{"compound": "ZrCl4 adsorbed on chlorinated monoclinic HfO2(-111), with 2.3 terminal Cl and 6.9 bridging Cl per nm²", "system": "coverage 0.76 per nm², intact", "method": "RPBE-D3//r²SCAN+rVV10", "remark": "not checked against measurements", "adsorption energy (negative if bound) [eV]": -0.43}